Computed values

WRu4Ga3 [R-3m] by r2SCAN meta-GGA → states at the Fermi level 0.31 per eV per atom
Y8AuAs3Te4 [R-3m] by r2SCAN+rVV10 → states at the Fermi level 0.43 per eV per atom